Simulation summary

Compound; Symmetry; Case; Theory; Remark; Result
Si0.5Ge0.5(100), dimers OH-terminated on Si and H-terminated on Ge, alternating sides along the row; -; band of the O-H stretch of OH bonded to Si (one mode per cell) at the reacting site after the step O-H* + Hf(NMe2)4 → O-Hf(NMe2)3* + HNMe2, simulation cell of 1.2 nm²; DFT (PBEsol); "one random arrangement of the alloy; the product may have lower forms"; harmonic wavenumber 3621 cm-1
layered hexagonal (held flat) Al0.75Sc0.25N with Mg on 8.33% of the cation sites and Si on 8.33% of the cation sites; -; stress-free, one quasi-random Al28Sc12Si4Mg4N48 cell; DFT (r2SCAN); not checked against measurements; "lattice constant a 3.405 Å; lattice constant c 4.258 Å"
wurtzite AlN; P63mc; Ag on Al's site, charge 0, spin 1, about C1 symmetry, nucleus: N with 3 Al at 1.87 to 1.89 Å and 1 Ag at 2.17 Å, with the most spin; hybrid DFT (HSE06); -; net p spin on the atom (in its PAW sphere) 0.318 electrons
reaction AlH(CH3)2Cl* + Cu* → AlH(CH3)Cl* + Cu(CH3)* on Al/Cu-terminated η2-CuAl(001) (axes b < c < a); -; -; r2SCAN+rVV10//rev-vdW-DF2; this method puts whole depositions too far uphill; reaction energy (each species adsorbed separately) -0.74 eV
a-In2O3; -; "O atom (neighbours In at 2.08 Å (which has 5 O), In at 2.20 Å (6 O), In at 2.29 Å (5 O), In at 2.45 Å (6 O); 2.32 Å from the defect) at an O vacancy (charge +2; the missing O was bonded to 4 In; nearest metals In at 2.5 Å, In at 2.5 Å, In at 2.5 Å, In at 2.7 Å and In at 3.5 Å), 1 eV smearing, energy calibration from the experimental ZnO peak position"; r2SCAN with half a core hole; "not checked against measurements; a learned potential made the glass"; "peak cross-section of the O K-edge absorption (1st of 3 peaks) 0.88 Mb; peak cross-section of the O K-edge absorption (2nd of 3 peaks) 0.90 Mb; peak cross-section of the O K-edge absorption (3rd of 3 peaks) 0.41 Mb"
conversion of surface-bound HCHO to surface-bound HCO and one H adatom on Ru(0001) with acac preadsorbed at an areal density of 2.5 nm⁻²; -; 1.59 nm² cell, acac: acetylacetonate; RPBE//rev-vdW-DF2; an adsorbed state may be short-lived; reverse activation barrier from the separately adsorbed products 1.07 eV
cubic Si (silicon); Fd-3m, cubic; interstitial W at the perfect 60° dislocation, Burgers vector 1/2⟨110⟩, line along ⟨110⟩, glide plane (111), core structure: glide set, with a 5/7 ring and its core atoms paired along the line, one defect per 15.4 Å of line; dielectric-dependent r2SCAN hybrid on r2SCAN geometries; the same calculation in r2SCAN missed its lab check; binding energy to the dislocation (positive if they attract, charge 0) 0.58 eV
reaction HI* → H* + I* on Si-terminated MnP-type RhSi(011) (axes b < a < c) precovered with 8.8 I per nm²; -; A = 1.58 nm²; RPBE//rev-vdW-DF2; "the barrier may be too high, as the path starts above the reactants' lowest state; the barrier may be too low, as DFT didn't follow the whole path"; energy of the transition state relative to the gas-phase reactant 1.56 eV
monoclinic ZrO2; P21/c; F on O's site next to Y on Zr's site, charge +1, spin 1/2, on the O site with 3 Zr at a mean 2.09 Å, about C1 symmetry, nucleus: Zr with 7 O at 2.07 to 2.19 Å, 2.16 Å from the atom with the most spin; PBEsol on HSE06 geometries; "the isotropic part is numerically unsure by about 3 MHz; the isotropic part lacks core polarization"; isotropic ⁹¹Zr hyperfine coupling a 7.94 MHz
aqueous InF2(H2O)-OIn(OH)2(H2O) + HCl reaction (In–O cleavage, In2O3 cluster model); -; 1 M pre-complexed etchant, +3 explicit H2O, new metal-ligand bond forms first; ωB97M-V/SMD//B3LYP-D4; "this method missed its lab check; the metal has fewer neighbors than in many solids, so may react far more easily than its film; the metal may hold too few waters; ωB97M-V's barriers on metals are below measured ones; forms with a further bridge, which can be much lower, were left out"; "Gibbs energy barrier at 25 °C (largest rise from the reactants or any minimum reached first) 39.0 kJ/mol; log10 of the Eyring rate per bond in s⁻¹ (25 °C, 1 mol/L of preassociated etchant) 6.0"
CO adsorbed on the Hf/N-terminated HfN(100) surface; -; -; detailed balance with unit sticking on rev-vdW-DF2; this method missed its lab check on binding energies; "log10 of the desorption rate constant in s⁻¹ (200 °C) 3.6; log10 of the desorption rate constant in s⁻¹ (300 °C) 5.6; log10 of the desorption rate constant in s⁻¹ (400 °C) 7.0"
α-cristobalite SiO2(101) with a single-silanol density of 4.9 nm⁻²; -; "reaction O-SnMe(NMe2)2* + NH3 → O-SnMe(NH2)(NMe2)* + HNMe2 (co-reactant's ligand exchange; following O-H* + SnMe(NMe2)3 → O-SnMe(NMe2)2* + HNMe2; the grafted Sn is bonded to one O of the surface), simulation cell of area 1.63 nm²"; HSE06-D3(BJ)//r2SCAN+rVV10 with a CCSD(T) cluster correction; not checked against measurements; "adsorption energy before reaction (negative if bound) -0.64 eV; reaction energy (from the separated reactants to the separated products) 0.05 eV; reaction energy (from the separated reactants to the adsorbed products, before desorption) -0.85 eV; desorption energy of the gaseous product 0.90 eV"
4H-silicon carbide; P63mc, hexagonal; beryllium substituting for silicon complexed with the oxygen interstitial, 4H polytype, charge 0, on the Si site with 4 C at 1.89 to 1.90 Å, atom: Be with 1 O at 1.50 Å and 2 C at 1.71 Å, part of the defect; r2SCAN ΔSCF; "such values missed their lab check, which had only other elements; functionals differ on Be's initial-state shifts"; "initial-state part of the Be 1s shift (relative to Be on Si's site at charge -2) 1.02 eV; final-state (screening) part of the Be 1s shift (relative to Be on Si's site at charge -2) 0.62 eV"
single He atom inserted into amorphous Ti42Si8N50; -; no ZPVE, mean of per-cell values; RPBE on rescaled r2SCAN geometries; "not checked against measurements; a cell of the glass isn't fully settled; the settled glass's own saddles weren't calculated, which makes the barrier unsure; a most stable site has a host atom moved to another place, and a lower one may have been missed; for H in metallic glasses such barriers are mostly above the measured ones; a learned potential made the glass"; activation energy of diffusion 2.11 eV
O loss from WO2Cl2* to form WOCl2* and O* on the Si-terminated (112) facet of tetragonal-phase WSi2 already carrying 14.5 Si adatoms per nm²; -; A = 1.24 nm²; harmonic transition-state theory on RPBE//rev-vdW-DF2; "the surface itself rearranges; the saddle has no imaginary mode on a rigid slab; the search may have missed a lower arrangement of the layer; the saddle is mainly another motion than the bond's breaking; may be too fast, as any rise to the separated fragments isn't counted"; "log10 of the forward rate constant in s⁻¹ (200 °C) 1.7; log10 of the forward rate constant in s⁻¹ (300 °C) 3.5; log10 of the forward rate constant in s⁻¹ (400 °C) 4.7"
argon at the Σ5 (210)[001] symmetric tilt grain boundary in bcc molybdenum; -; one solute per 0.89 nm² of GB, occupying the most loosely packed Mo site; DFT (r2SCAN); this method missed its lab check; segregation energy from a substitutional site in bulk Mo (negative if bound) -1.90 eV